{"formula": "interstitial hydrogen in amorphous indium hafnium zinc oxide (In:Hf:Zn = 3:1:2)", "xc": "HSE06 (relaxed in HSE06)", "remark": "a learned potential made the glass; not checked against measurements; the RPA puts such levels lower in energy; some of its traps are shallow in r2SCAN, and may ionise in a larger cell", "standard deviation over samples of the +1/-1 transition level, between each charge's most stable site [eV]": 0.19}
{"formula": "interstitial hydrogen in amorphous indium tin zinc oxide (In:Sn:Zn = 4:1:1)", "xc": "DD-PBE0", "remark": "a learned potential made the glass; not checked against measurements", "(+1/-1) transition level standard deviation over samples (most stable site per charge, only hydride configurations in the -1 state) [eV]": 0.11}